DFT results

compound, symmetry, system, functional, remark, result
Si_2O≡Si• defect near the interface of the Al-doped HfO2/SiO2/Si(001) stack, -, "0.5 Å into the Si from interface 1, the upper (001) face of Si against SiO2, total charge 0, reaction: Si• + H2 → Si-H + H", RPBE, one path at one site in one model; the same calculation in HSE06 missed its lab check, forward barrier 1.05 eV
interstitial H near the interface of a-SiO2 on a-InGaZnO4 (interface model 2), -, "2.0 Å from interface 2 in a-SiO2, bonded to 1 O for q = +1 and to 1 Ga + 1 In for q = -1", hybrid DFT (HSE06), one site in one model, "net spin moment (charge state +1) 0.00 μB; length of the H atom's shortest bond, to O (charge state +1) 0.975 Å; intrinsic atomic orbital (IAO) charge of the H atom (charge state +1) 0.39 e"
"slab model of the orthorhombic Pca21 HfO2 (001) surface (free-standing, 6 cation layers)", -, "polar axis along c, under -1.5% biaxial strain, 1 OH⁻ adsorbed on the positive surface and 1 H⁺ on the negative surface per 25 Å² cell", PBEsol on r²SCAN+rVV10 geometries, not checked against measurements, "surface energy (mean of both faces, relative to the equally strained crystal and free H2O at 0 K) 1.27 J/m2; energy relative to the bulk monoclinic (P21/c) phase without strain and free H2O at 0 K 419.8 meV per cation; energy of the equally strained crystal that it was cut from relative to the bulk monoclinic (P21/c) phase without strain 84.0 meV per cation"
TiSi2, Fddd, "randomly placed interstitial N atoms, 11.9 per 100 lattice sites", DFT-PBEsol, "a cell changed shape, which a film might not allow", density of states at the Fermi level 0.42 states/(eV atom)
decomposition of adsorbed Ir(CH2CHCH2)2(CH2CHCH) to adsorbed Ir(CH2CHCH2)2 and adsorbed CH2CHCH on the Ir(111) surface, -, -, optB88-vdW//rev-vdW-DF2, this method puts whole depositions too far uphill, reaction energy (each species adsorbed separately) -0.48 eV
gaseous RhH2Cl, -, name: chlorodihydridorhodium, B2GP-PLYP-D3(BJ)//ωB97X-D3(BJ), not checked against measurements, anion vertical detachment energy 3.29 eV
gas-phase reaction AsH2(tBu) + NH3 → AsH(tBu)(NH2) + H2, -, -, r²SCAN-D4//PBE0-D3(BJ), not checked against measurements; the barrier from the reactants' complex may be much higher, "activation enthalpy at 298 K (one step, from separated reactants) 212.5 kJ/mol"
the reaction HCOOH* → CHOH* + O* on Mo(321), -, -, rev-vdW-DF2, -, O-C distance in the transition state (breaking bond) 1.80 Å; magnitude of the transition state's imaginary frequency (rigid slab) 484 cm-1; net Bader charge on the adsorbate in the transition state -1.23 e; zero-point correction to the forward barrier -0.07 eV
Ga2O3 in the amorphous state, -, "O atom (bonded to 4 Ga; 2.47 Å from the defect) at interstitial H (charge -1; as H on metal; nearest metals Ga at 1.6 Å, Ga at 2.8 Å, Ga at 2.9 Å, Ga at 3.0 Å and Ga at 3.2 Å)", DFT (r2SCAN), such values missed their lab check; a learned potential made the glass; usually not the lowest form at this charge, quadrupole coupling C_Q of ¹⁷O 3.97 MHz; field-gradient asymmetry η 0.68
"TiN(111) covered by a complete O layer continuing the N sublattice, with H on one third of the O atoms", -, "reaction O-H* + RuO4 → O* and (RuO4·H)*, slab cell with a surface area of 0.93 nm²", rev-vdW-DF2//r²SCAN+rVV10, not checked against measurements, reaction energy (from the separated reactants to the adsorbed products) -3.67 eV
adsorbed PF3 on the Al/Rh-terminated (110) surface of RhAl, -, lateral cell area: 1.01 nm², rev-vdW-DF2, "a forced packing, past saturation", work function (6.9 per nm²) 5.19 eV; mean Bader charge per adsorbate (6.9 per nm²) -0.07 e; work function (7.9 per nm²) 5.09 eV; mean Bader charge per adsorbate (7.9 per nm²) -0.19 e
a shorted capacitor of tetragonal (P4mm) BaTiO3 (001) between VN(001) electrodes, -, "17 cation planes thick, ending in TiO2, rock-salt VN strained to fit the film, abrupt single-domain model", LDA on r²SCAN+rVV10 geometries, "the same calculation in r2SCAN+rVV10 missed its lab check; carriers spilled into the film in r2SCAN+rVV10, so barriers and fields reflect a pinned band edge, not the interface; includes any change in the interface's bonding", change in the electron barrier on polarization switching (pointing away from the electrode minus toward it) 0.10 eV
amorphous InGaZnO4 with a low mass density of 5.24 g cm⁻³, -, "O atom (bonded to 1 In, 2 Ga and 1 Zn; 3.89 Å from the defect) at interstitial H (charge +1; as a hydroxyl; nearest metals Ga at 2.4 Å, Zn at 2.5 Å, In at 2.9 Å, Zn at 2.9 Å and Zn at 3.0 Å)", HSE06 on r²SCAN geometries, "such values missed their lab check; a learned potential made the glass; includes a lasting rearrangement of the glass; the sign means little, as η is near 1", quadrupole coupling C_Q of ¹⁷O -2.74 MHz
Ru(EtCp)(dmpd) adsorbed on Ru(0001) precovered with 0.6 dmpd per nm², -, "1.59 nm² cell, dmpd: 2,4-dimethylpentadienyl", rev-vdW-DF2, -, longest Ru-C bond length within the adsorbate 2.23 Å; longest C-C bond length within the adsorbate 1.53 Å
V_O near the SiO2/Si(110) interface, -, "distance to interface 2 = 5.5 Å, in a-SiO2, Si coordination number 2", hybrid DFT (HSE06), one site in one model, "net spin moment (charge state +1) 1 μB; shortest distance across the vacancy, Si-Si (charge state +1) 4.48 Å; largest Hirshfeld spin of one atom, on Si (charge state +1) 0.70 μB"
adsorbed CH3CH(CH3)CH3 on Al-terminated θ-CuAl2(001), -, -, RPBE//rev-vdW-DF2, the same calculation in rev-vdW-DF2 missed its lab check, adsorption energy (negative if bound) 0.15 eV; formation energy (against CH4(g) and H2(g)) 2.51 eV